Simulation summary

(0 0 1) Ga2NiCa surface (Cmcm, orthorhombic), 17.2 Å film
functional: DFT (r2SCAN)
DOS within ~0.2 eV of EF: 0.476 states/eV per atom

(0 0 1) Al2Ni2Co surface (I4/mmm, tetragonal), 7.2 Å film
functional: HISS
DOS within ~0.2 eV of EF: 0.370 states/eV per atom

Au3Ba2Si (Pmm2, orthorhombic), neutral oxygen interstitial, 24-atom cell, from the pure elements
functional: hybrid DFT (HSE06)
remark: doubtful: it includes the strain energy of another functional's geometry
formation enthalpy: -4.09 eV

Al4AuPd3Ca4Ge4 (R3m, rhombohedral)
functional: DFT (r2SCAN)
DOS within ~0.4 eV of EF: 0.387 states/eV per atom